{"compound": "Ir(acac)2* + H* → Ir(acac)* + Hacac* on Ir(211)", "system": "Hacac: acetylacetone (enol), acac: acetylacetonate", "method": "r²SCAN+rVV10//rev-vdW-DF2", "remark": "the same calculation in rev-vdW-DF2 missed its lab check; the saddle is only one stage's, and another may be higher; the barrier may be far too high, as the path may not begin at the reactant's lowest pose; DFT didn't follow the whole path", "ETS − EIS, with the reactants adsorbed separately as the initial state [eV]": 1.72}
{"compound": "the reaction cyclo[CCH(O)CH2CH2CCHCHCH2]* + O* → cyclo[CCH(O)CH2CH2CCHCHCH]* + OH* on Rh(100)", "method": "optB88-vdW//rev-vdW-DF2", "remark": "the same calculation in rev-vdW-DF2 missed its lab check", "ETS − EIS, with the reactants adsorbed separately as the initial state [eV]": 1.12}
{"compound": "reaction Co(tmeda)Cl2* + BH2* → Co(tmeda)Cl* + BH2Cl* on Co(0001)", "system": "tmeda: tetramethylethylenediamine", "method": "RPBE//rev-vdW-DF2", "remark": "a bond is so stretched that an adsorbate may be little more than its pieces; the barrier may be far too high, as the path may not begin at the reactant's lowest pose; the path's real top is probably higher; only an estimate, as no saddle converged; further bonds break past the saddle", "ETS − EIS, with the reactants adsorbed separately as the initial state [eV]": 1.89}
{"compound": "reaction TiI4* + Si* → TiI3* + SiI* on Si/Ti-terminated C54-TiSi2(131) (axes a < b < c)", "method": "optB88-vdW//rev-vdW-DF2", "remark": "the same calculation in rev-vdW-DF2 missed its lab check; a lower path, on which other bonds change too, may exist", "ETS − EIS, with the reactants adsorbed separately as the initial state [eV]": 1.48}
{"compound": "step H2* + Cl* → HCl* + H* on Al/Ir-terminated IrAl(110) at a pre-existing Cl coverage of 7.8 per nm²", "system": "1.02 nm² cell", "method": "rev-vdW-DF2", "remark": "this method missed its lab check on clean surfaces' barriers; the layer rearranges into a higher form than its reference, and a lower one may exist", "ETS − EIS, with the reactants adsorbed separately as the initial state [eV]": 1.00, "reverse activation barrier from the separately adsorbed products [eV]": 1.53}
{"compound": "the reaction MoF6* + Si* → MoF5* + SiF* on Mo/Si-terminated tetragonal MoSi2(110)", "method": "rev-vdW-DF2", "remark": "this method missed its lab check; a lower path, on which other bonds change too, may exist; the barrier may be too low, as DFT didn't follow the whole path", "ETS − EIS, with the reactants adsorbed separately as the initial state [eV]": 0.75}
{"compound": "reaction step from Zn(C2H5)* and PtF6* to Zn(C2H5)F* and PtF5* on the Pt(111) facet", "method": "rev-vdW-DF2", "remark": "this method missed its lab check; the path may rise further; a lower minimum lies just before the saddle; only an estimate, as no saddle converged; further bonds break past the saddle; the top lies below the separated reactants or products", "ETS − EIS, with the reactants adsorbed separately as the initial state [eV]": -0.28}
{"compound": "surface reaction MoF2* + H* → MoF* + HF* on the Si-terminated Mo5Si3(110) surface", "method": "RPBE//rev-vdW-DF2", "remark": "the saddle is only one stage's, and another may be higher; DFT didn't follow the whole path", "ETS − EIS, with the reactants adsorbed separately as the initial state [eV]": 1.12}
{"compound": "the reaction Ru(cymene)(chd)* + O* → Ru(cyclo[CH2CHCHCHCHCH])(cymene)* + OH* on Ru(0001) precovered with 5.0 O per nm²", "system": "1.59 nm² cell, chd: 1,3-cyclohexadiene, cymene: p-cymene", "method": "optB88-vdW//rev-vdW-DF2", "remark": "the same calculation in rev-vdW-DF2 missed its lab check on clean surfaces' barriers", "ETS − EIS, with the reactants adsorbed separately as the initial state [eV]": 1.19}
{"compound": "reaction CH3NC(CH3)O* + O* → CH3C(O)NCH2* + OH* on the Cu(111) surface", "method": "RPBE//rev-vdW-DF2", "ETS − EIS, with the reactants adsorbed separately as the initial state [eV]": 1.11}
{"compound": "the reaction Ta(CH3)3Cl2* + H* → Ta(CH3)2Cl2* + CH4* on Al-terminated Al3Ta(110) precovered with 17.2 H per nm²", "system": "1.4 nm² cell", "method": "r²SCAN+rVV10//rev-vdW-DF2", "remark": "the same calculation in rev-vdW-DF2 missed its lab check on clean surfaces' barriers; the surface itself rearranges; the layer rearranges into a higher form than its reference, and a lower one may exist; the barrier may be too high, as the path starts above the reactants' lowest state; the search may have missed a lower arrangement of the layer; may include a further rebuilding of the surface", "ETS − EIS, with the reactants adsorbed separately as the initial state [eV]": 3.09}
{"compound": "reaction TaH(NH2)Cp2* + H* → Ta(NH2)Cp2* + H2* on N-terminated ε-TaN(10-11)", "method": "rev-vdW-DF2", "remark": "this method missed its lab check; an adsorbate's ring lies on the surface, and has nearly left its metal; the path's real top is probably higher; only an estimate, as no saddle converged; a reactant or product has no intact minimum", "ETS − EIS, with the reactants adsorbed separately as the initial state [eV]": 1.60}
{"compound": "the reaction NH* + O* → OH* + N* on Al/Cu-terminated θ-CuAl2(101)", "method": "rev-vdW-DF2", "remark": "this method missed its lab check", "ETS − EIS, with the reactants adsorbed separately as the initial state [eV]": 1.37}
{"compound": "adsorbed Co(CH2CHCH2)(CO)3 reacting with adsorbed H to give adsorbed Co(CO)3 plus adsorbed CH3CHCH2 on the Si-terminated (111) surface of CoSi2 precovered with 8.1 H per nm²", "system": "1.49 nm² cell", "method": "r²SCAN+rVV10//rev-vdW-DF2", "remark": "the same calculation in rev-vdW-DF2 missed its lab check on clean surfaces' barriers; the layer has a lower arrangement that the search missed; the barrier may be far too high, as the path may not begin at the reactant's lowest pose; only an estimate, as no saddle converged", "ETS − EIS, with the reactants adsorbed separately as the initial state [eV]": 1.70}
{"compound": "elementary step Al(CH3)2(ads) + CuI(ads) → Al(CH3)2I(ads) + Cu(ads) on η2-CuAl(001) (Al/Cu termination, axes b < c < a)", "method": "RPBE//rev-vdW-DF2", "ETS − EIS, with the reactants adsorbed separately as the initial state [eV]": 0.74}
{"compound": "the reaction ZrCl4* + AlCl3* → AlCl4* + ZrCl3* on Al-terminated D023-ZrAl3(110)", "method": "rev-vdW-DF2", "remark": "this method missed its lab check; a much lower path may exist; further bonds break past the saddle", "ETS − EIS, with the reactants adsorbed separately as the initial state [eV]": 1.86}
{"compound": "reaction TiF4* + Al* → TiF3* + AlF* on Al-terminated Al3Ti(110) precovered with 17.1 Al per nm²", "system": "1.4 nm² cell", "method": "r²SCAN+rVV10//rev-vdW-DF2", "remark": "the same calculation in rev-vdW-DF2 missed its lab check on clean surfaces' barriers; the surface itself rearranges; the layer rearranges into a higher form than its reference, and a lower one may exist; a structure isn't fully relaxed; the barrier may be too low, as DFT didn't follow the whole path; DFT didn't follow the whole path", "ETS − EIS, with the reactants adsorbed separately as the initial state [eV]": 0.09}
{"compound": "reaction MoCp2Cl2* + B* → MoCp2Cl* + BCl* on Mo(110) precovered with 24.0 B per nm²", "system": "1.75 nm² cell", "method": "RPBE//rev-vdW-DF2", "remark": "the search may have missed a lower arrangement of the layer; the path may rise further; only an estimate, as no saddle converged", "ETS − EIS, with the reactants adsorbed separately as the initial state [eV]": 0.75}
{"compound": "surface reaction Al(CH3)2(ads) + NiCl2(ads) → Al(CH3)2Cl(ads) + NiCl(ads) on Al-terminated Ni2Al3(10-11)", "method": "r²SCAN+rVV10//rev-vdW-DF2", "remark": "the same calculation in rev-vdW-DF2 missed its lab check; the saddle is only one stage's, and another may be higher; DFT didn't follow the whole path", "ETS − EIS, with the reactants adsorbed separately as the initial state [eV]": 0.22}
{"compound": "adsorbed Nb(CH3)3Cl2 reacting with adsorbed H to give adsorbed Nb(CH3)3Cl plus adsorbed HCl on the Si-terminated (10-12) surface of NbSi2 precovered with 9.8 H per nm²", "system": "1.53 nm² cell", "method": "optB88-vdW//rev-vdW-DF2", "remark": "the same calculation in rev-vdW-DF2 missed its lab check on clean surfaces' barriers; the layer rearranges into a higher form than its reference, and a lower one may exist; the barrier may be too low, as DFT didn't follow the whole path; DFT didn't follow the whole path", "ETS − EIS, with the reactants adsorbed separately as the initial state [eV]": 1.70}
{"compound": "AlF* + H* → Al* + HF* on the Al-terminated NiAl(100) surface", "method": "r²SCAN+rVV10//rev-vdW-DF2", "remark": "the same calculation in rev-vdW-DF2 missed its lab check; freeing the products takes more than this barrier; a much lower path may exist; probably too high; only an estimate, as no saddle converged; a reactant or product has no intact minimum", "ETS − EIS, with the reactants adsorbed separately as the initial state [eV]": 2.08}
{"compound": "reaction TaCl5* + Si* → TaCl4* + SiCl* on Si-terminated TaSi2(10-12) precovered with 11.8 Si per nm²", "system": "1.53 nm² cell", "method": "r²SCAN+rVV10//rev-vdW-DF2", "remark": "the same calculation in rev-vdW-DF2 missed its lab check on clean surfaces' barriers; a ligand has nearly left the adsorbed molecule; the surface itself rearranges", "ETS − EIS, with the reactants adsorbed separately as the initial state [eV]": 0.83}
{"compound": "the reaction HfCp2* + H* → Hf(Cp)* + CpH* on Hf/N-terminated HfN(100)", "method": "r²SCAN+rVV10//rev-vdW-DF2", "remark": "the same calculation in rev-vdW-DF2 missed its lab check; only an estimate, as no saddle converged", "ETS − EIS, with the reactants adsorbed separately as the initial state [eV]": 3.02}
{"compound": "the reaction CH2CH2I* + O* → CH2ICH* + OH* on W(110)", "method": "rev-vdW-DF2", "remark": "this method missed its lab check; the path's real top is probably higher; only an estimate, as no saddle converged; the top lies below the separated reactants or products", "ETS − EIS, with the reactants adsorbed separately as the initial state [eV]": 0.48}
{"compound": "reaction ZrCp2Cl2* + SiCl3* → ZrCp2Cl* + SiCl4* on Si-terminated ZrSi2(021) (axes c < a < b)", "method": "rev-vdW-DF2", "remark": "this method missed its lab check; the top lies below the separated reactants or products", "ETS − EIS, with the reactants adsorbed separately as the initial state [eV]": 1.16}
{"compound": "the reaction NiCp(NO)* + H* → Ni(NO)* + CpH* on Ni/Si-terminated NiSi(010) (axes b < a < c)", "method": "RPBE//rev-vdW-DF2", "remark": "the path may rise further; only an estimate, as no saddle converged", "ETS − EIS, with the reactants adsorbed separately as the initial state [eV]": 1.33}
{"compound": "elementary step HfF4* + H* → HfF3* + HF* on HfSi(210) with Si termination (b < c < a setting)", "method": "rev-vdW-DF2", "remark": "this method missed its lab check", "ETS − EIS, with the reactants adsorbed separately as the initial state [eV]": 2.16}
{"compound": "surface step ScCl3* + H* → ScCl2* + HCl* on the Sc/Si-terminated (010) surface of ScSi, indexed with axes c < a < b", "method": "RPBE//rev-vdW-DF2", "remark": "freeing the products takes more than this barrier; the path's real top is probably higher; only an estimate, as no saddle converged; a reactant or product has no intact minimum", "ETS − EIS, with the reactants adsorbed separately as the initial state [eV]": 2.96}
{"compound": "the reaction Ni(CH2CHCH2)* + H* → Ni* + CH3CHCH2* on Ni(111)", "method": "optB88-vdW//rev-vdW-DF2", "remark": "the same calculation in rev-vdW-DF2 missed its lab check; the saddle is only one stage's, and another may be higher; DFT didn't follow the whole path", "ETS − EIS, with the reactants adsorbed separately as the initial state [eV]": 0.89}